Simulation summary

1. YZrCl2, neutral Y on the Zr site in a sheet, 36-atom cell: PBE height between the outermost atoms 6.225 Å, mean outward shift of the defect site's first shell of neighbours 0.192 Å, largest shift of a host atom 0.195 Å
2. MoSSe, neutral S vacancy in a sheet, 36-atom cell: PBE height between the outermost atoms 3.295 Å, mean outward shift of the defect site's first shell of neighbours -0.002 Å, largest shift of a host atom 0.076 Å
3. CdBiO2Cl, neutral missing Cd atom in a sheet, 20-atom cell: PBEsol height between the outermost atoms 6.062 Å, mean outward shift of the defect site's first shell of neighbours 0.343 Å, largest shift of a host atom 1.827 Å
4. Ti3S5Se, neutral missing S atom (site 2 of 5) in a sheet, 27-atom cell: PBEsol height between the outermost atoms 3.122 Å, mean outward shift of the defect site's first shell of neighbours 0.306 Å, largest shift of a host atom 0.318 Å
5. ordered GeS0.5Se1.5, neutral missing Se atom (site 3 of 3) in a sheet, 36-atom cell: PBEsol height between the outermost atoms 3.079 Å, mean outward shift of the defect site's first shell of neighbours 0.273 Å, largest shift of a host atom 0.277 Å
6. CdSbSe3, neutral missing Sb atom in a sheet, 30-atom cell: PBEsol height between the outermost atoms 4.011 Å, mean outward shift of the defect site's first shell of neighbours -0.618 Å, largest shift of a host atom 1.341 Å
7. ordered Ge2PBr0.5Cl0.5, C-for-P substitution (site 1 of 2) in a sheet, 12.5% C: PBEsol height between the outermost atoms 8.325 Å, mean distance from the doped site to its 4 nearest neighbours 2.034 Å, change in area per atom -1.129 %
8. PdNb2S6, neutral S vacancy (site 2 of 3) in a sheet, 27-atom cell: r2SCAN height between the outermost atoms 3.636 Å, mean outward shift of the defect site's first shell of neighbours 0.027 Å, largest shift of a host atom 0.285 Å
9. titanium diselenide, Sb-for-Ti substitution in a sheet, under +3% of biaxial strain in its plane, 25% Sb: PBEsol height between the outermost atoms 3.128 Å, mean distance from the doped site to its 6 nearest neighbours 2.682 Å, change in area per atom 0.000 %
10. WS2, neutral S vacancy in a sheet, 36-atom cell: PBE height between the outermost atoms 3.263 Å, mean outward shift of the defect site's first shell of neighbours -0.021 Å, largest shift of a host atom 0.094 Å
11. BiSb3Se2Te4, neutral Sb on the Se site (next to 1 Bi and 5 Sb) in a sheet, 20-atom cell: PBEsol height between the outermost atoms 7.277 Å, mean outward shift of the defect site's first shell of neighbours 0.041 Å, largest shift of a host atom 0.126 Å
12. ordered HfS0.5SeTe0.5, Nb-for-Hf substitution (next to 2 S, 2 Se and 2 Te) in a sheet, 12.5% Nb: r2SCAN height between the outermost atoms 3.393 Å, mean distance from the doped site to its 6 nearest neighbours 2.657 Å, change in area per atom -1.756 %
13. Ga2SeS, neutral Ga vacancy (next to 1 Ga and 3 Se) in a sheet, 36-atom cell: PBEsol height between the outermost atoms 4.996 Å, mean outward shift of the defect site's first shell of neighbours -0.690 Å, largest shift of a host atom 1.018 Å
14. W2MoS5Se, neutral missing W atom (next to 5 S and 1 Se) in a sheet, 27-atom cell: r2SCAN height between the outermost atoms 3.327 Å, mean outward shift of the defect site's first shell of neighbours 0.035 Å, largest shift of a host atom 0.225 Å
15. hafnium diselenide, P-for-Se substitution in a sheet, 3.12% P: PBEsol height between the outermost atoms 3.381 Å, mean distance from the doped site to its 3 nearest neighbours 2.489 Å, change in area per atom 0.825 %
16. SnS2, neutral Sn-on-S antisite in a sheet, 36-atom cell: PBE height between the outermost atoms 3.999 Å, mean outward shift of the defect site's first shell of neighbours 0.143 Å, largest shift of a host atom 0.679 Å
17. LuLaTe6, neutral missing La atom in a sheet, 32-atom cell: PBE height between the outermost atoms 9.318 Å, mean outward shift of the defect site's first shell of neighbours -0.028 Å, largest shift of a host atom 0.077 Å
18. HfSeTe, As-for-Te substitution in a sheet, 14.3% As: PBEsol height between the outermost atoms 3.402 Å, mean distance from the doped site to its 3 nearest neighbours 2.631 Å, change in area per atom -1.355 %
19. TaMoSe4, neutral missing Se atom (next to 2 Mo and 1 Ta) in a sheet, 36-atom cell: PBE height between the outermost atoms 3.449 Å, mean outward shift of the defect site's first shell of neighbours 0.240 Å, largest shift of a host atom 0.570 Å
20. PdTa2Se5, neutral missing Pd atom in a sheet, 32-atom cell: PBEsol height between the outermost atoms 4.671 Å, mean outward shift of the defect site's first shell of neighbours -0.269 Å, largest shift of a host atom 0.438 Å
21. ordered BiSbS1.5Te1.5, neutral missing Te atom (site 1 of 3) in a sheet, 20-atom cell: PBE height between the outermost atoms 7.479 Å, mean outward shift of the defect site's first shell of neighbours -0.124 Å, largest shift of a host atom 0.591 Å
22. NbSe2, neutral Nb vacancy in a sheet, 36-atom cell: PBEsol height between the outermost atoms 3.453 Å, mean outward shift of the defect site's first shell of neighbours 0.030 Å, largest shift of a host atom 0.106 Å
23. gallium germanium telluride, neutral missing Ga atom in a sheet, 24-atom cell: PBE height between the outermost atoms 8.517 Å, mean outward shift of the defect site's first shell of neighbours -0.086 Å, largest shift of a host atom 1.443 Å
24. H2ZnO2 [P-3m1], freestanding sheet, 2 layers: r2SCAN+D3(BJ) height between the outermost atoms 8.523 Å, mean spacing of the layers 4.544 Å
25. GeS, neutral Ge vacancy in a sheet, 32-atom cell: r2SCAN height between the outermost atoms 2.893 Å, mean outward shift of the defect site's first shell of neighbours -0.036 Å, largest shift of a host atom 0.334 Å
26. TiSn3S7Se, Sb-for-Sn substitution (next to 5 S and 1 Se) in a sheet, 11.1% Sb: PBE height between the outermost atoms 3.101 Å, mean distance from the doped site to its 6 nearest neighbours 2.588 Å, change in area per atom 0.025 %
27. Sb4S3Te3, neutral Sb vacancy (next to 4 S and 2 Te) in a sheet, 20-atom cell: PBE height between the outermost atoms 7.060 Å, mean outward shift of the defect site's first shell of neighbours 0.045 Å, largest shift of a host atom 0.689 Å
28. Si3H, neutral missing Si atom (site 2 of 3) in a sheet, 32-atom cell: LDA height between the outermost atoms 9.993 Å, mean outward shift of the defect site's first shell of neighbours -0.528 Å, largest shift of a host atom 1.111 Å
29. ordered W0.5Mo0.5S2, vanadium-for-Mo substitution in a sheet, under +2% of biaxial strain in its plane, 25% V: PBE height between the outermost atoms 3.086 Å, mean distance from the doped site to its 6 nearest neighbours 2.390 Å, change in area per atom 0.000 %
30. Ge2S3Se, P substituting for S (site 1 of 3) in a sheet, 16.7% P: PBEsol height between the outermost atoms 3.067 Å, mean distance from the doped site to its 3 nearest neighbours 2.402 Å, change in area per atom -1.986 %
31. Sn2ZrPtS4Se4, neutral Sn-on-Se antisite (next to 2 Sn and 1 Zr) in a sheet, 36-atom cell: r2SCAN height between the outermost atoms 4.046 Å, mean outward shift of the defect site's first shell of neighbours 0.211 Å, largest shift of a host atom 0.722 Å
32. WSSe, neutral S-on-Se antisite in a sheet, 36-atom cell: PBEsol height between the outermost atoms 3.296 Å, mean outward shift of the defect site's first shell of neighbours -0.005 Å, largest shift of a host atom 0.046 Å